Simulation summary

When a nitrogen-on-oxygen substitution (site 2 of 4) in orthorhombic ordered Ba0.5Sr0.5RuO3 in #38 (1-in-18 replacement) is calculated with PBE (remark: doubtful), the net spin moment of the cell is 2.608 μB.
We ran MACE-MPA-0 (machine-learned potential) on rhombohedral ordered K0.75Li0.25NbO3 in #160 and found that its highest zone-centre vibration of the computed cell is 868.4 cm⁻¹ and its energy of mixing from LiNbO3 and KNbO3 in the R3c structure is 26.44 meV/atom.
We ran PET-OMat-S (machine-learned potential) on orthorhombic FeNiPdPt in #47 and found that its shear modulus (Hill average) is 84.32 GPa, its Young's modulus (Hill average) is 211.0 GPa and its Poisson's ratio (Hill average) is 0.251.
We ran PBEsol on the (11-20) facet of trigonal AlLiS2 in #156 (slab thickness = 5.6 Å) and found that its computed band gap is 2.8 eV.
When hexagonal GeMn3Pd3Si2 in #174 is calculated with PBE, the net magnetic moment is 1.0 μB/atom.
We ran WC on a neutral nitrogen vacancy in AlN (biaxially strained by -0.5% in the (0001) plane, supercell of 36 atoms, nitrogen-rich) (remark: doubtful: it includes the strain energy of another functional's geometry) and found that its formation energy is 6.0 eV.
We ran r2SCAN on a tungsten-on-antimony substitution in rosiaite (O6PbSb2) (1-in-12 replacement) and found that its net spin moment of the cell is 1 μB.
We ran LDA on the (11-20) surface of delta-AuSn in P63/mmc (8.6 Å film) and found that its work function is 4.7 eV.
We ran PBEsol on In substituting for Hf in a sheet of HfTiS2Se2 (25% In) and found that its density of states within about 0.4 eV of the Fermi level is 0.171 states/eV per atom.
We ran r2SCAN on Pt3CoSi4 in Cm and found that its mean distance from Co to its 10 nearest neighbours is 2.549 Å.
We ran PBEsol on trigonal CHf3N2 in #164 and found that its density of states within about 0.2 eV of the Fermi level is 0.264 states/eV per atom.
When a neutral monovacancy in hexagonal close-packed Zr (pure-element reservoirs, 36-atom supercell) is calculated with PET-OMat-S (machine-learned potential), the formation energy is 2.3 eV. In the lab, Zr (β (bcc), Im-3m) shows a vacancy formation energy of 1.75 eV.